Simulation summary

formula, case, method, remark, result
monoclinic HfZrO4(001) [ferroelectric hafnia (100)]/polar orthorhombic ZrO2(100) junction, -, r²SCAN+rVV10, -, work of separation 3.72 J/m²; shortest distance across 2.14 Å; interface dipole 0.16 eV
tetragonal SnF4(001) deposited on tetragonal Ga2AsP(001) [zincblende (100)], -, r²SCAN+rVV10 with HSE06 band edges, -, valence offset (film less substrate) -6.07 eV; conduction offset (film less substrate) -2.29 eV
"Si(001) contacted by Ni2Si, with segregated O", -, r²SCAN with HSE06 band edges, this method failed its lab check, electron barrier 0.54 eV; hole barrier 0.58 eV
P63/mmc V2AlC(0001) on Ia-3 Dy2O3(110), -, r²SCAN+rVV10, -, shortest distance across 1.92 Å; interface dipole 3.18 eV
Cu(111) on a NiSi(210) (MnP type) substrate, -, r²SCAN+rVV10, -, work of separation 3.14 J/m²; work of adhesion (at most twice the metal's surface energy) 3.14 J/m²; contact angle 46 degrees; spacing 1.60 Å
tetragonal InGaSb2(100) [zincblende (110)]/cubic CdSe(110) junction, -, r²SCAN+rVV10, -, work of separation 1.05 J/m²; shortest distance across 2.65 Å; interface dipole -0.37 eV
D019 Ti3Al(0001)/ε-ZnO2H2(010) junction, -, r²SCAN+rVV10, this method failed a lab check: work of separation, work of separation 2.63 J/m²
orthorhombic Pd3B(010) deposited on orthorhombic LaInO3(110), -, r²SCAN+rVV10 with HSE06 band edges, this method failed a lab check: a barrier's change between two metals on one substrate, electron barrier 2.09 eV; hole barrier 2.26 eV
TiN(111)/4H-SiC(0001) interface with interstitial hydrogen, impurity sheet density 3.05×10¹⁴ cm⁻², r2SCAN, an idealized interface; this method failed its lab check on Si and Ge, shift of the electron barrier (doped less clean) -0.36 eV
orthorhombic Sc2Te3(001)/cubic Rb2TeCl6(110) junction, -, r²SCAN+rVV10, -, work of separation 0.57 J/m²; shortest distance across 2.40 Å; interface dipole 0.84 eV
monolayer WSi2N4 stacked on monolayer HfNCl, -, r²SCAN+rVV10, -, binding energy 17.71 meV/Å²; spacing 3.256 Å; interface dipole 0.011 eV
CsCl-type HoRh(100)/cubic TaN(100) junction, -, r²SCAN+rVV10, -, work of separation 2.94 J/m²; shortest distance across 2.13 Å; contact potential 1.01 eV